{"formula": "amorphous-phase GeO2", "case": "one NH3 molecule, most stable site in a single supercell, center 2.58 Å from the nearest unperturbed host atom, shortest guest–host distance d(N–Ge) = 2.02 Å", "xc": "r2SCAN on r2SCAN+rVV10 geometries", "remark": "not checked against measurements; a learned potential made the glass", "solution energy E_sol (gas-phase reference, negative = bound) [eV]": -1.65}